Computed values

crystal; space group; case; functional; remark; result
4H-cadmium iodide; P6₃mc, No. 186; two-dimensional (2D) nanosheet, 3 layers; PBEsol+D3(BJ); -; CBM effective mass 0.44 m0
Ca₂N₂W (010) surface; C2/m, No. 12; 10.3 Å film; GGA-PBE; -; "average nearest-neighbour interatomic distance 2.121 Å; geometric slab thickness excluding atomic radii 7.753 Å; smallest interatomic separation 1.878 Å"
CdHgSeTe; R3m; (11-20) surface, 4.5 Å film; HSE06+D3(BJ); -; theoretical lowest direct band-gap energy E_dir 2.251 eV
indium; -; thin (001)-oriented layer, about 7 Å thick, with Al for the outermost In; r²SCAN; doubtful; density of states N(E) averaged over approximately EF ± 0.2 eV 0.657 states/eV per atom
COTl₂ (112̄0) surface; P3m1, No. 156; 3.8 Å film; GGA-PBE; -; E_surf 0.43 J m-2
N₂TiZr (101̄0) surface; R3̄m, No. 166; 4.5 Å film; GGA-PBE; -; work function Φ 3.92 eV
PdPtSi₂ (010) surface; Pmn2₁, No. 31; 16.6 Å film; vdW-DF; -; work function Φ 4.88 eV
CdIn₂Mg₂O₈Si; Cm, No. 8; -; rSCAN; -; theoretical E_gap 1.84 eV
NbSi₄Ti (010) surface; Amm2, No. 38; 7.0 Å film; RPBE; -; density of states N(E) averaged over approximately EF ± 0.2 eV 0.505 states/eV per atom
Ga₂PSb; P4̄m2, No. 115; Te dopant on a P site, 1 in 8; PET-MAD-S 1.6+D3(BJ) (machine-learned potential); -; energy of substitution 0.23 eV
CdSe₂Zn (112̄0) surface; P3m1, No. 156; 12.4 Å film; r²SCAN+D3(BJ)-ATM; -; VBM depth below vacuum 5.97 eV
GaInP₂; R3m, No. 160; Hg dopant on an In site (site 1 of 2), 1 in 8; GGA-PBEsol; doubtful; "total magnetic moment per cell 0.499 Bohr magnetons; maximum site-projected spin moment 0.050 Bohr magnetons"
AlInN₂; P4/mmm, No. 123; -; r²SCAN+D3(BJ); doubtful: it includes the strain energy of another functional's geometry; energy of mixing ΔE_mix (reference states: AlN and InN, both in space group Fm3̄m) 328.7 meV per atom
aluminum nitride (112̄0) surface; -; 7.8 Å film; r²SCAN+D4; -; E_surf 2.73 J m-2
ZrN; P63/mmc; neutral H interstitial, 36-atom cell, Zr-rich; PET-OMat-S (machine-learned potential); -; E_f 0.54 eV
rhodium; -; thin (110)-oriented layer, about 8 Å thick, with Fe for the outermost Rh; GGA-PBEsol; -; "average nearest-neighbour interatomic distance 2.500 Å; thickness t measured between outermost atomic centres 6.296 Å; dNN between a substituted site and the rest of the film 2.484 Å"